formula & symmetry & case & functional & remark & result \\
\hline
Nb5Te4 & I4/m & +1% [001] uniaxial strain & r²SCAN & - & density of states within about 0.2 eV of the Fermi energy 0.593 states/eV per atom; uniaxial tensile stress (negative in compression) 0.686 GPa \\
MnSi & P213 & on the lattice of WSi & r²SCAN & - & density of states within about 0.2 eV of the Fermi energy 0.516 states/eV per atom; spin polarization around the Fermi energy -19.48 %; Hill-averaged shear modulus G_H 49.77 GPa; Young's modulus (Voigt–Reuss–Hill average) 91.27 GPa; second-order elastic constant C11 100.5 GPa; second-order elastic constant C12 -11.10 GPa \\
Cs2MoCl4IBr & I4mm & - & r²SCAN & - & density of states within about 0.2 eV of the Fermi energy 0.729 states/eV per atom; spin polarization around the Fermi energy 100 %; maximum site-projected spin moment 1.790 μB \\
WCo4Al5 & P4/mmm & - & AM05 & - & density of states within about 0.2 eV of the Fermi energy 0.583 states/eV per atom; maximum site-projected spin moment 0.000 μB \\
LuPb & I41/amd & with the lattice vectors of UPb & HSE06 & - & density of states within about 0.2 eV of the Fermi energy 0.254 states/eV per atom; average Fermi velocity 5.699 10⁵ m/s \\
TaNb2MoC4 & Cm & sheared by +3.6% between the [100] and [010] axes & HSEsol & - & density of states within about 0.2 eV of the Fermi energy 0.193 states/eV per atom; strain energy per atom 12.67 meV atom⁻¹; shear stress 10.47 GPa \\
Ta2W3 & R-3m & -4.5% uniaxial strain along [0001] & r2SCAN-L & - & density of states within about 0.2 eV of the Fermi energy 0.541 states/eV per atom; strain energy per atom 34.70 meV atom⁻¹; uniaxial tensile stress (negative in compression) -16.31 GPa \\
ZrTi2V6 & C2/m & P = 5 GPa & r²SCAN & - & density of states within about 0.2 eV of the Fermi energy 1.441 states/eV per atom \\
V2NbGa2 & P4/mbm & uniaxially strained by -2.4% along [110], zero transverse strain & r²SCAN & - & density of states within about 0.2 eV of the Fermi energy 0.458 states/eV per atom; strain energy per atom 8.748 meV atom⁻¹; uniaxial tensile stress (negative in compression) -8.086 GPa \\
PbZnS2 & P4/mmm & - & r²SCAN & - & density of states within about 0.2 eV of the Fermi energy 0.171 states/eV per atom; average Fermi velocity 7.566 10⁵ m/s \\
IrRhIn4 & P4/mmm & - & SCAN & - & density of states within about 0.2 eV of the Fermi energy 0.491 states/eV per atom \\
Ce2FeGe4 & Amm2 & - & r²SCAN & - & density of states within about 0.2 eV of the Fermi energy 1.044 states/eV per atom; spin polarization around the Fermi energy 22.62 %; maximum site-projected spin moment 1.804 μB \\
TiRu3 & Pm-3m & - & r2SCAN+SOC & - & density of states within about 0.2 eV of the Fermi energy 1.097 states/eV per atom; average Fermi velocity 4.542 10⁵ m/s \\
Zn2In2GaGe & P1 & -0.8% biaxial strain parallel to (001) & HSE06 & doubtful: this method may have relaxed the cell to another structure than the given one & density of states within about 0.2 eV of the Fermi energy 0.304 states/eV per atom; strain energy per atom 0.937 meV atom⁻¹; average of the two in-plane principal stresses (tension taken as positive) -0.817 GPa \\
Nb7Ge & I4/mmm & -3% [110] uniaxial strain & r²SCAN & - & density of states within about 0.2 eV of the Fermi energy 1.106 states/eV per atom; strain energy per atom 5.190 meV atom⁻¹; uniaxial tensile stress (negative in compression) -2.786 GPa \\
Mn4Co5 & I4/mmm & +3.6% [100] uniaxial strain & r²SCAN & - & density of states within about 0.2 eV of the Fermi energy 0.403 states/eV per atom; spin polarization around the Fermi energy -22.95 %; maximum site-projected spin moment 3.540 μB; strain energy per atom 6.129 meV atom⁻¹; uniaxial tensile stress (negative in compression) 4.345 GPa \\
CrCo2PtN & P4/mmm & - & HSE06 & - & density of states within about 0.2 eV of the Fermi energy 0.272 states/eV per atom; spin polarization around the Fermi energy -8.01 %; maximum site-projected spin moment 2.742 μB \\
NbV4Rh & F-43m & -3% [001] uniaxial strain & PBEsol & - & density of states within about 0.2 eV of the Fermi energy 1.261 states/eV per atom; strain energy per atom 7.448 meV atom⁻¹; uniaxial tensile stress (negative in compression) -5.573 GPa \\
V2Pt3Zn & P4/mmm & - & SOGGA11 & - & density of states within about 0.2 eV of the Fermi energy 0.647 states/eV per atom \\
Y2Cu2In & P4/mbm & +0.8% [110] uniaxial strain & r²SCAN & - & density of states within about 0.2 eV of the Fermi energy 0.745 states/eV per atom; strain energy per atom 0.374 meV atom⁻¹; uniaxial tensile stress (negative in compression) 0.642 GPa \\
La2Pt2Pd4B & I4/mmm & -2% biaxial strain parallel to (001) & r²SCAN & - & density of states within about 0.2 eV of the Fermi energy 0.365 states/eV per atom; strain energy per atom 8.576 meV atom⁻¹; average of the two in-plane principal stresses (tension taken as positive) -4.104 GPa \\
Hf2Ti2Cu3 & P3m1 & - & r²SCAN & - & density of states within about 0.2 eV of the Fermi energy 1.173 states/eV per atom \\
Mo3Nb & Cmcm & - & LDA & doubtful & density of states within about 0.2 eV of the Fermi energy 0.478 states/eV per atom \\
Nb2Mo5 & I4/mmm & +1.6% [110] uniaxial strain & HSE06 & - & density of states within about 0.2 eV of the Fermi energy 0.398 states/eV per atom \\
MnGa2Al6 & P-62m & - & HSE06 & doubtful & density of states within about 0.2 eV of the Fermi energy 0.223 states/eV per atom \\
Ca2Pt2GaSn3 & Cm & - & HISS+SOC & - & density of states within about 0.2 eV of the Fermi energy 0.254 states/eV per atom \\
BaBiSeS & R3m & with the lattice vectors of CaBiSeS & WC & - & density of states within about 0.2 eV of the Fermi energy 0.475 states/eV per atom; average Fermi velocity 4.993 10⁵ m/s \\
HfTiAs & P-62m & - & PBEsol & - & density of states within about 0.2 eV of the Fermi energy 0.958 states/eV per atom \\
Pt2CoNiAl6 & Pm & +1.5% biaxial strain parallel to (001) & r²SCAN & - & density of states within about 0.2 eV of the Fermi energy 0.305 states/eV per atom; strain energy per atom 5.965 meV atom⁻¹; average of the two in-plane principal stresses (tension taken as positive) 4.309 GPa \\
LaPtGe2 & Cmcm & +3.6% uniaxial strain along [010], other dimensions held & r²SCAN & - & density of states within about 0.2 eV of the Fermi energy 0.346 states/eV per atom; strain energy per atom 13.59 meV atom⁻¹; uniaxial tensile stress (negative in compression) 5.615 GPa \\
Y2AsP & P4/mmm & - & LDA & - & density of states within about 0.2 eV of the Fermi energy 0.098 states/eV per atom \\
Cu4LiAl & C2/m & +2% [001] uniaxial strain & PBEsol & - & density of states within about 0.2 eV of the Fermi energy 0.295 states/eV per atom; strain energy per atom 1.526 meV atom⁻¹; uniaxial tensile stress (negative in compression) 1.784 GPa \\